Formula	Theory	Remark	Shortest interfacial C–Mo bond, adsorbate C to surface Mo [Å]	Shortest interfacial O–Mo bond, adsorbate O to surface Mo [Å]	max. C-C bond length (adsorbate) [Å]	Longest carbon-hydrogen bond length in the adsorbate [Å]	Adsorbate C–O bond length [Å]
CHCCHCH(C)O adsorbed on the Mo(111) surface	rev-vdW-DF2	some starts fell apart, so it may be short-lived	2.11	2.08	1.54	1.11	1.48